Simulation summary

| Crystal | Symmetry | Case | Functional | Remark | Result |
|---|---|---|---|---|---|
| Hf0.5Zr0.5O2:Zn (Pca2₁, 3.12% cation-site substitution, 1.56% of O sites vacant for charge balance) | - | (001) layer under equibiaxial strain of +2%, one Zr16Hf15ZnO63 special quasi-random cell, domain-wall-free switching with interchange of spacer and polar sublayers | r²SCAN+rVV10 | - | average volume per cation in the transition-state structure 34.62 Å3; calculated band gap E_g (at the transition state) 3.9 eV |
| Hf0.5Zr0.5O2:Lu (Pca2₁, 6.25% cation-site substitution, 1.56% of O sites vacant for charge balance) | - | -2% biaxial strain relative to the polar phase's (111) plane, lowest-energy orientation for this phase, one Hf15Zr15Lu2O63 SQS cell | r²SCAN | not checked against measurements | energy referenced to the polar Pca21 film -0.8 meV per formula unit |
| reaction MoHCp(CO)3* → MoH(cyclo[CCHCHCHCH])(CO)3* + H* on Mo(110) precovered with 11.4 O per nm² | - | lateral cell area: 1.75 nm² | rev-vdW-DF2 | this method missed its lab check on clean surfaces' barriers; a bond is so stretched that an adsorbate may be little more than its pieces; it may split as it lands; the layer has a lower arrangement that the search missed; the barrier may be far too high, as the path may not begin at the reactant's lowest pose | forward barrier E_a,fwd, referenced to the adsorbed reactant 2.36 eV |
| SnF4 (001) | - | reaction Sn(en)* + 4 F* → Sn vacancy + SnF4(en)(g) (en = ethylenediamine) at a top Sn atom (originally bonded to 6 F), A = 1.65 nm² per surface cell | rev-vdW-DF2//r²SCAN+rVV10 | not checked against measurements | desorption energy of the volatile etch product 3.83 eV |
| HfZrO4 (HZO) | Pc, no. 7 | complex formed by a Sr-on-Hf substitution and a Sr-on-Hf substitution (SrHf–SrHf), atomically ordered alloy, global-minimum geometry for each charge state q | DD-r²SCAN | not checked against measurements | lowest principal value of the elastic dipole tensor for q = -2, E_F = E_VBM (positive = expansive) 30.7 eV; intermediate principal double-force moment of the defect (elastic dipole, positive = expansive), charge -2, Fermi level at the top of the valence band 40.6 eV; elastic dipole tensor, max. principal value (q = -2, E_F at VBM, > 0 for expansion) 44.3 eV |
| Re-substituted InGaZnO4 (R3m, 11.1% of the In sublattice, 1.4×10²¹ cm⁻³) | - | Ga/Zn layer-ordered crystal, periodic neutral dopants, pristine r2SCAN cell, no SOC | TASK on r²SCAN geometries | not checked against measurements | shift of the valence band maximum on doping, referenced to the host atomic cores 0.003 eV; unfolded spectral weight of the valence band maximum 97 %; projection of the VBM state onto Re 0.2 %; VBM exchange splitting ΔE_ex (minority − majority) 0.006 eV; energy shift of the bottom of the conduction band on doping, with the cores of the host atoms lined up -0.015 eV; retained spectral weight at the conduction band minimum (CBM) 99 % |
| an extra Br atom in amorphous Ta2N | - | in one cell, at the highest saddle of the easiest endless path, with nearby atoms Ta 2.42, Ta 2.43, Ta 2.56, N 2.66, Ta 2.67, N 2.72, N 2.73, Ta 2.76, Ta 2.95 Å away | r²SCAN | a learned potential made the glass; no mode is imaginary here, as the unstable one also moves the host | lowest of the three Br vibrational frequencies with host atoms fixed 67 cm^-1; intermediate of the three vibrational eigenfrequencies of the Br atom in a static host 216 cm^-1; vibration frequency of the stiffest of the three bromine modes in a static host 313 cm^-1 |
| amorphous In-Zn oxide (In:Zn = 1:1) | - | In atom (bonded to 6 O; 2.72 Å from the defect) at interstitial H (charge -1; as a hydroxyl; nearest metals In at 2.6 Å, In at 2.7 Å, In at 3.2 Å, In at 3.2 Å and In at 3.4 Å) | r²SCAN | such values missed their lab check, which had only other elements; a learned potential made the glass; it may ionize in a larger cell; metals trap two of the electrons, and in HSE06 such forms are almost never as stable as charge +1 | ¹¹⁵In nuclear quadrupole coupling constant (C_Q) -176 MHz; quadrupolar asymmetry parameter η_Q 0.84 |
| bare tetragonal SrTiO3(001), SrO-ended | - | ordered monolayer of the amine C6H7N (R-NH2 → RNH2*, R = phenyl), 3.3 molecules per nm², 1 per cell | optB88-vdW on rev-vdW-DF2 geometries | not checked against measurements | ΔE_rxn per molecule (vs uncoated surface + gas, negative if favourable) -1.27 eV |
| vapor-phase oxidative addition (OA) step Pt(CH2CHCH2)2 + HBr → PtH(CH2CHCH2)2Br | - | - | PBE0-D3(BJ)//ωB97X-D3(BJ) | the same calculation in ωB97M-V missed its lab check on transition metals' reaction enthalpies; the path may end in a higher isomer of the product | H(products) − H(reactants) at 298 K -13.2 kJ mol⁻¹ |
| the aqueous oxidation of the Si-H bond of SiH2(NH2)-H (a cluster model of hydrogen-rich nitride or polysilazane) by H2O2 | - | 3 further explicit waters, etchant at 1 mol/L, multistep oxidation | ωB97M-V/C-PCM//B3LYP-D4 | this method missed its lab check | ΔG_RC relative to isolated reactants (T = 25 °C) 21.1 kJ mol⁻¹; Gibbs free energy change for forming the intermediate adduct from the separated reactants at 25 °C -23.5 kJ mol⁻¹; ΔG of the product complex vs. separated reactants (25 °C) -448.1 kJ mol⁻¹ |
| gallium-doped rocksalt ZnO, dopant site fraction 8.33%, compensating cation-vacancy site fraction 4.17% | - | fully relaxed Zn42Ga4O48 supercell, one special quasi-random structure | HSE06 on r²SCAN+rVV10 geometries | not checked against measurements | E_VBM − E_VBM(wurtzite), aligned at the anions -0.29 eV; lowest unoccupied level relative to that of the wurtzite phase, aligned at the anions 0.29 eV |
| TMS-functionalized α-cristobalite SiO2(101) with 2.4 O-TMS and 2.4 OH per nm² | - | C atom (in a molecule with no bond to the surface; bonded to 3 H and C; one of 4 alike) of intact adsorbed Zr(NEtMe)4, 0.61 nm⁻² coverage | PBEsol ΔSCF on r²SCAN+rVV10 geometries | not checked against measurements; one of several forms of this termination | core-level C 1s binding-energy shift relative to C bonded to 3 H and C in gaseous Zr(NEtMe)4 -0.63 eV |
| Si-O bond breaking by acid hydrolysis (H3O⁺, aqueous) in the Si(OSiH3)F2-OSiH3 cluster model of SiO2 | - | no further explicit waters, etchant at 1 mol/L, associative path | PBE0-D3(BJ)/SMD//B3LYP-D4 | this method missed its lab check; with so few waters the barrier may be far off | Gibbs free energy barrier at 25 °C (largest rise from the reactants or any preceding minimum) 105.1 kJ mol⁻¹; log10 of the reaction rate per bond in 1/s from the Eyring equation at 25 °C with 1 M etchant -5.6 |
| reaction HF + Si(NH2)3(NHSi(OH)3) → Si(NH2)4 + SiF(OH)3 in aqueous solution | - | purely implicit solvation in pure water, undissociated molecules at 1 M | DLPNO-CCSD(T)/CBS//B3LYP-D4 plus ωB97M-V/SMD solvation | checked against only a few measurements; the continuum hydrates HF too weakly | ΔG at 25 °C -67.8 kJ mol⁻¹ |
| AlN(0001) with θ(F) = 3/4 ML, 1 ML being one per top Al | - | recoil ejection of Al from the surface, Al launched straight out along the surface normal, 3×Al-N + 2×Al-F bonds, 1.69 Å under the highest atom, A = 1.00 nm², T = 0 K | r²SCAN molecular dynamics | not checked against measurements; it passes close to another atom; from the kinematics of one elastic head-on hit from behind, so not a sputtering threshold | minimum He ion energy needed to transfer the threshold recoil energy 38.9 eV; minimum Ne ion energy needed to transfer the threshold recoil energy 17.9 eV; minimum Ar ion energy needed to transfer the threshold recoil energy 18.2 eV; minimum Kr ion energy needed to transfer the threshold recoil energy 23.8 eV; minimum Xe ion energy needed to transfer the threshold recoil energy 31.0 eV; threshold incident electron energy E_th for knock-on ejection 183 keV |